Computed values

Within PBEsol on rescaled r²SCAN geometries, an added carbon atom in amorphous Ta50N32O18 (ensemble average over cells, no zero-point contribution) (remark: not checked against measurements; a cell of the glass isn't fully settled; the settled glass's own saddles weren't calculated, which makes the barrier unsure; leaves out a cell with no converged saddle; for H in metallic glasses such barriers are mostly above the measured ones; a learned potential made the glass) is found to have an activation energy of permeation per atom, from diamond of 2.47 eV.

an added carbon atom in amorphous Ru37Ta37N26 (ensemble average over cells, no zero-point contribution) was studied in r2SCAN (remark: not checked against measurements; an unconverged hop may be higher; a cell of the glass isn't fully settled; the settled glass's own saddles weren't calculated, which makes the barrier unsure; for H in metallic glasses such barriers are mostly above the measured ones; a learned potential made the glass), where its activation energy of permeation per atom, from diamond equals 1.72 eV and its Ea for diffusion equals 2.09 eV.

Within r2SCAN, an added nitrogen atom in amorphous Ti35Si22N43 (in one cell, at the highest saddle of the easiest endless path, with nearby atoms Si 1.81, Ti 1.93, Ti 1.95, Si 1.98 Å away, without zero-point energy) (remark: not checked against measurements; exchange with the host's own atoms wasn't searched, and may be easier; for H in metallic glasses such barriers are mostly above the measured ones; a learned potential made the glass) is found to have an Ea for permeation from N2(g) per atom of 0.22 eV and an Ea for diffusion of 1.89 eV.

Within RPBE on rescaled r²SCAN geometries, an added carbon atom in amorphous Ir45Ta55 (in one cell, at the highest saddle of the easiest endless path, with nearby atoms Ir 1.99, Ta 2.07, Ta 2.22, Ta 2.24, Ta 2.45 Å away, without zero-point energy) (remark: not checked against measurements; for H in metallic glasses such barriers are mostly above the measured ones; a learned potential made the glass) is found to have an activation energy of permeation per atom, from diamond of 1.02 eV and an Ea for diffusion of 1.87 eV.

Within RPBE on rescaled r²SCAN geometries, an added chlorine atom in amorphous W4N (ensemble average over cells, no zero-point contribution) (remark: not checked against measurements; an unconverged hop may be higher; for H in metallic glasses such barriers are mostly above the measured ones; a learned potential made the glass) is found to have an Ea for permeation from Cl2(g) per atom of 4.20 eV.

an added boron atom in amorphous Ti35Al15N50 (single-cell result, rate-determining transition state of the easiest path percolating through the periodic cell, local environment N 1.36, Ti 2.14, Ti 2.21, Ti 2.40 Å, without zero-point energy) was studied in RPBE on rescaled r²SCAN geometries (remark: not checked against measurements; the glass itself settled at a saddle, which makes this unsure; for H in metallic glasses such barriers are mostly above the measured ones; a learned potential made the glass), where its activation energy of permeation per atom, relative to α-rhombohedral B equals 2.20 eV.

an added oxygen atom in amorphous Ni50Zr50 (single-cell result, rate-determining transition state of the easiest path percolating through the periodic cell, local environment Ni 1.92, Zr 2.05, Zr 2.09, Zr 2.45 Å, without zero-point energy) was studied in r2SCAN (remark: not checked against measurements; for H in metallic glasses such barriers are mostly above the measured ones; a learned potential made the glass), where its overall activation barrier per atom for permeation from triplet O2 in the gas phase equals -3.62 eV and its Ea for diffusion equals 1.65 eV.

an added fluorine atom in amorphous W36Si14N50 (in one cell, at the highest saddle of the easiest endless path, with nearby atoms Si 1.92, W 2.13, N 2.16 Å away, without zero-point energy) was studied in r2SCAN (remark: not checked against measurements; a cell of the glass isn't fully settled; the settled glass's own saddles weren't calculated, which makes the barrier unsure; for H in metallic glasses such barriers are mostly above the measured ones; a learned potential made the glass), where its Ea for permeation from F2(g) per atom equals -0.98 eV and its Ea for diffusion equals 3.01 eV.

Within PBEsol on rescaled r²SCAN geometries, an added argon atom in amorphous WSi2 (in one cell, at the highest saddle of the easiest endless path, with nearby atoms Si 2.39, W 2.39, Si 2.80 Å away, without zero-point energy) (remark: not checked against measurements; a cell of the glass isn't fully settled; the settled glass's own saddles weren't calculated, which makes the barrier unsure; the chain of hops may not join up in DFT; for H in metallic glasses such barriers are mostly above the measured ones; a learned potential made the glass) is found to have an activation energy of permeation per atom, from Ar gas of 9.70 eV.

Within r2SCAN, an added nitrogen atom in amorphous Ru72B28 (in one cell, at the highest saddle of the easiest endless path, with nearby atoms Ru 1.90, Ru 1.92, Ru 2.00, Ru 2.03, B 2.05 Å away, without zero-point energy) (remark: not checked against measurements; for H in metallic glasses such barriers are mostly above the measured ones; a learned potential made the glass) is found to have an Ea for permeation from N2(g) per atom of 1.95 eV.

Within RPBE on rescaled r²SCAN geometries, an added boron atom in amorphous Ti42Si8N50 (in one cell, at the highest saddle of the easiest endless path, with nearby atoms N 1.50, N 1.52, Ti 2.13, Ti 2.13, Ti 2.27, Ti 2.34, Ti 2.47, Ti 2.65 Å away, without zero-point energy) (remark: not checked against measurements; for H in metallic glasses such barriers are mostly above the measured ones; a learned potential made the glass) is found to have an activation energy of permeation per atom, relative to α-rhombohedral B of 2.20 eV.

Within RPBE on rescaled r²SCAN geometries, an extra H atom in amorphous Ta75Si25 (mean over cells, without zero-point energy) (remark: the same calculation in r2SCAN missed its lab check on diffusion barriers; for H in metallic glasses such barriers are mostly above the measured ones; a learned potential made the glass) is found to have an Ea for permeation from H2(g) per atom of 0.26 eV and an Ea for diffusion of 0.55 eV.